Task: estimate the vdW-DF result for YNi$_{2}$P$_{2}$ (I4/mmm) (remark: without LO-TO splitting).
Answer: ω$_{max}$(Γ) 363 cm^-1

Q: What does HSE06@PBE give for SiO$_{2}$ (Cmce) (uniaxial [010] strain of +1.5%)?
A: The theoretical E$_{gap}$ is 7.17 eV.
Experiment gives unstrained SiO2 (phase not stated) a band gap of 9.0 eV (indirect).

Task: estimate the DFT (PBEsol) result for HfMo$_{2}$N$_{3}$ (P-6m2).
Answer: volume 10.4 A^3/atom

Q: What does DFT (PBEsol) give for Pt$_{4}$Ni$_{2}$Ge$_{3}$ (Amm2) (remark: doubtful)?
A: The electronic DOS in a window of about ±0.2 eV centered on the Fermi energy is 0.271 states/eV per atom.

Q: What does DFT (PBEsol) give for ordered Sn$_{0.25}$Si$_{0.75}$ (Fmm2) (+0.75% (010) biaxial strain)?
A: The volume is 24.7 A^3/atom.

Q: What does RPBE give for antifluorite Li$_{2}$Te (at a pressure of 0.5 GPa)?
A: The hole effective mass (harmonic mean over directions) is 0.488 mₑ.

Q: What does GW (G₀W₀@PBE) give for Ca2H2ClBr (P4mm) (-1% biaxial strain in the (001) plane)?
A: The theoretical lowest direct band-gap energy E$_{dir}$ is 6.268 eV.

Q: What does DFT (r2SCAN) give for CoNi$_{2}$ (P-3m1) (+6.75% shear deformation between [1-100] and [0001])?
A: The electronic DOS in a window of about ±0.2 eV centered on the Fermi energy is 1.004 states/eV per atom, the mean Fermi speed is 3.580 10⁵ m/s, the spin polarization near E$_{F}$ is -72.72 %, the maximum site-projected spin moment is 1.919 μB, the energy difference ΔE with respect to the unstrained lattice is 10.07 meV per atom and the tangential stress is 4.317 GPa.

Q: What does EAM (force field) give for TiAl (P-6m2) (-1.6% (11-20) biaxial strain)?
A: The lowest Γ-point phonon frequency excluding acoustic modes (imaginary reported as negative) is 100.3 cm^-1.

Task: estimate the DFT (r2SCAN) result for ordered Sc$_{0.5}$In$_{0.5}$N (R-3m) (uniaxial [0001] strain of -2.25%).
Answer: theoretical lowest direct band-gap energy E$_{dir}$ 3.142 eV

Task: estimate the rVV10 result for GeO (P4/nmm).
Answer: volume 15.0 A^3/atom

Q: What does DFT (PBE) give for Pt$_{3}$Pb$_{2}$TeS (R3m) (+0.75% (0001) biaxial strain) (remark: doubtful)?
A: The electronic DOS in a window of about ±0.2 eV centered on the Fermi energy is 0.265 states/eV per atom.

Q: What does r²SCAN+SOC give for zinc-blende Sn$_{0.5}$Ge$_{0.5}$?
A: The electronic DOS in a window of about ±0.2 eV centered on the Fermi energy is 0.017 states/eV per atom.

Task: estimate the DFT (PBE) result for a 2D sheet of WReS$_{4}$ (uniaxial ΔL/L$_{0}$ = +1% along the in-plane direction orthogonal to a shortest lattice vector).
Answer: theoretical E$_{gap}$ 0.00 eV

Q: What does DFT (PBEsol) give for ordered In$_{0.5}$Ga$_{0.5}$As$_{0.5}$P$_{0.5}$ (Cm)?
A: The shortest Ga–neighbor distance in the first coordination shell is 2.358 Å and the maximum first-shell bond length around gallium is 2.515 Å.

Task: estimate the DFT (PBE) result for Lu$_{2}$In$_{3}$Sn$_{3}$ (Pmm2).
Answer: electronic DOS in a window of about ±0.2 eV centered on the Fermi energy 0.513 states/eV per atom